First-principles data

Formula; System; Method; Remark; Result
hydroxylated m-HfO2(-111) with terminal and bridging OH coverages of 2.3 and 2.3 nm⁻²; "N atom (in C4H12HfN2; bonded to 2 C and Hf) of the adsorbed product of the step O-H* + O-Hf(NMe2)3* → (O)2Hf(NMe2)2* + HNMe2 (earlier: Hf(NMe2)4 binds at O-H and loses NMe2 as HNMe2), coverage 0.76 per nm²"; PBEsol ΔSCF on r2SCAN+rVV10 geometries; "its lab check passed, but had no case like this; the product may have lower forms"; N 1s binding energy (referenced to the vacuum level of the adsorbate-free surface, calibrated to one measured line) 402.77 eV
(10-10)-oriented β-Si3N4 with surface concentrations of 4.5 × 10¹⁴ NH2/cm² and 4.5 × 10¹⁴ NH/cm²; "surface N atom (bonded to H and Si, and to Hf of the adsorbate; donating an H bond to N; level with the adsorbate-free surface's top heavy atom) beside the adsorbed product of the step N-H* + Hf(NMe2)4 → N-Hf(NMe2)3* + HNMe2, coverage 0.76 per nm²"; r2SCAN ΔSCF on r2SCAN+rVV10 geometries; "its lab check passed, but had no case like this; the product may have lower forms"; "N 1s binding energy (referenced to the vacuum level of the adsorbate-free surface, calibrated to one measured line) 400.61 eV; N 1s binding energy shift relative to the substrate peak -0.74 eV; initial-state contribution to the N 1s core-level shift relative to the substrate peak -0.83 eV; final-state component of the N 1s CLS (referenced to the substrate line) 0.09 eV"
(0001) surface of α-quartz (SiO2) with 9.7 geminal silanol groups per nm²; "N atom (in C8H26N4Sn; bonded to 2 C and Sn; one of 2 alike) of reacted Sn(NMe2)4 (turned into C8H26N4Sn (with H2 from the slab, on O)), coverage 0.70 per nm²"; PBEsol ΔSCF on r2SCAN+rVV10 geometries; "its lab check passed, but had no case like this; other products may be lower"; N 1s binding energy (referenced to the vacuum level of the adsorbate-free surface, calibrated to one measured line) 404.30 eV
chlorine-passivated Si(100)-2×1 surface with a single Cl on every dimer atom; "N atom (in C2H6N; bonded to 2 C, and to Si of the surface; N-C 1.46 Å, N-surface Si 1.71 Å) of reacted Sn(NMe2)4 (split into C4H12Cl2N2Sn (with Cl2 from the slab, with no bond to the surface) and 2 × C2H6N (on Si)), coverage 0.85 per nm²"; HSE06 ΔSCF on r2SCAN+rVV10 geometries; "its lab check passed, but had no case like this; other products may be lower"; N 1s binding energy (referenced to the vacuum level of the adsorbate-free surface, calibrated to one measured line) 403.37 eV
bare cubic TaN(100), distorted; "surface N atom (bonded to 4 Ta, and to C of the adsorbate; 0.3 Å above the adsorbate-free surface's top heavy atom) beside intact adsorbed acetic acid, coverage 0.65 per nm²"; PBEsol ΔSCF on r2SCAN+rVV10 geometries; "its lab check passed, but had no case like this; the thin slab distorts; the surface is metastable, as it has a lower form; the slab is probably too thin, so it may be 0.4 eV off; at best metastable, as a reacted form is lower"; "EB(N 1s) (EF = 0, calibrated to one experimental line) 398.67 eV; N 1s binding energy shift relative to the substrate peak 0.03 eV"
bare Mo(110); N atom (bonded to 2 C and Si, and to Mo of the surface) of intact adsorbed SiH3(NiPr2), coverage 0.89 per nm²; r2SCAN ΔSCF on r2SCAN+rVV10 geometries; "its lab check passed, but had no case like this; at best metastable, as a reacted form is lower"; EB(N 1s) (EF = 0, calibrated to one experimental line) 398.64 eV
amorphous Ta2O5 between TiN(001) electrodes with 5.2 more O per nm²; mean line of the regular N atoms inside the electrode in a stack; PBEsol ΔSCF on r2SCAN geometries; one small model of the interface; EB(N 1s) relative to EF, calibrated to one measured peak 397.47 eV
bare α-Al2O3 (0001) substrate; N atom (bonded to H and 2 C) of intact adsorbed pyrrole, coverage 0.73 per nm²; r2SCAN ΔSCF on r2SCAN+rVV10 geometries; -; N 1s binding energy (referenced to the vacuum level of the adsorbate-free surface, calibrated to one measured line) 405.88 eV
clean (0001) surface of ruthenium; "N atom (bonded to 2 C and Hf, and to Ru of the surface; one of 3 alike) of intact adsorbed Hf(NMe2)4, coverage 0.99 per nm²"; r2SCAN ΔSCF on r2SCAN+rVV10 geometries; its lab check passed, but had no case like this; EB(N 1s) (EF = 0, calibrated to one experimental line) 398.69 eV
amorphous HfO2 sandwiched between TiN(111) electrodes with 5.2 additional O atoms/nm²; "N atom (bonded to 6 Ti at 2.03 to 2.14 Å; 1.1 Å into the electrode from the electrode's outer plane) in a stack"; LAK ΔSCF on r2SCAN geometries; "atoms' shifts narrowly missed their lab check; one small model of the interface; the stack has a lower, rebuilt form"; "EB(N 1s) relative to EF, calibrated to one measured peak 397.64 eV; N 1s core-level shift relative to the mean binding energy inside the electrode 0.65 eV"
SiO2/Si(001) stack (structure 2); "added N atom (bonded to 2 H at 1.00 to 1.01 Å and 1 Si at 1.72 Å; 0.4 Å into the amorphous SiO2 from the interface) at a regular Si-Si bond with added H and NH2 (charge 0; 0.4 Å into the Si from the interface) in a stack"; HSE06 ΔSCF; "atoms' shifts narrowly missed their lab check; one small model of the interface"; binding energy of the nitrogen 1s core level with respect to the top of the silicon valence band, calibrated on one measured line 397.82 eV
clean (111) surface of iridium; "N atom (bonded to 2 C and Hf, and to Ir of the surface; one of 3 alike) of intact adsorbed HfCp(NMe2)3, coverage 0.98 per nm²"; r2SCAN ΔSCF on r2SCAN+rVV10 geometries; its lab check passed, but had no case like this; EB(N 1s) (EF = 0, calibrated to one experimental line) 398.87 eV
bare AlN(10-10); "surface N atom (bonded to 3 Al, and to Si of the adsorbate; 0.2 Å above the adsorbate-free surface's top heavy atom) beside reacted SiHMe3 (split into C2H7Si (on Al and N) and CH3 (on Al)), coverage 1.08 per nm²"; r2SCAN ΔSCF on r2SCAN+rVV10 geometries; "its lab check passed, but had no case like this; other products may be lower"; "N 1s binding energy (referenced to the vacuum level of the adsorbate-free surface, calibrated to one measured line) 402.10 eV; N 1s binding energy shift relative to the substrate peak 0.99 eV; initial-state contribution to the N 1s core-level shift relative to the substrate peak 0.79 eV; final-state component of the N 1s CLS (referenced to the substrate line) 0.20 eV"
bare RuAl (110) substrate; "N atom (bonded to 2 C and Hf, and to Ru of the surface; one of 2 alike) of intact adsorbed HfCp(NMe2)3, coverage 1.00 per nm²"; RPBE ΔSCF on r2SCAN+rVV10 geometries; "its lab check passed, but had no case like this; partly dissociated, with a bond stretched by over 18%; at best metastable, as a reacted form is lower"; EB(N 1s) (EF = 0, calibrated to one experimental line) 398.57 eV
bare NiAl (110) substrate; N atom (bonded to 2 C and Si) of intact adsorbed SiH2(NMe2)2, coverage 1.08 per nm²; PBEsol ΔSCF on r2SCAN+rVV10 geometries; "its lab check passed, but had no case like this; the hole is probably overscreened in this small cell"; EB(N 1s) (EF = 0, calibrated to one experimental line) 399.00 eV
bare monoclinic ZrO2(-111); N atom (bonded to 2 C and Hf) of intact adsorbed HfCp(NMe2)3, coverage 0.75 per nm²; PBEsol ΔSCF on r2SCAN+rVV10 geometries; its lab check passed, but had no case like this; N 1s binding energy (referenced to the vacuum level of the adsorbate-free surface, calibrated to one measured line) 402.72 eV